First-principles data

Compound  Symmetry  Theory  Result
YPtB4  I4/mmm  r2SCAN  interband ε2 (0.5 eV) 41; interband ε2 (0.75 eV) 28; interband ε2 (1 eV) 27; interband ε2 (1.25 eV) 21; interband ε2 (1.5 eV) 18; interband ε2 (2 eV) 15
MgIrGe  P-62m  r2SCAN  interband ε2 (0.5 eV) 28; interband ε2 (0.75 eV) 18; interband ε2 (1 eV) 14; interband ε2 (1.25 eV) 19; interband ε2 (1.5 eV) 18; interband ε2 (2 eV) 22
TaNi3  Pmmn  r2SCAN  interband ε2 (0.5 eV) 36; interband ε2 (0.75 eV) 32; interband ε2 (1 eV) 30; interband ε2 (1.25 eV) 31; interband ε2 (1.5 eV) 33; interband ε2 (2 eV) 27
IrO2  P4_2/mnm  r2SCAN  interband ε2 (3 eV) 1.9; interband ε2 (5 eV) 4.8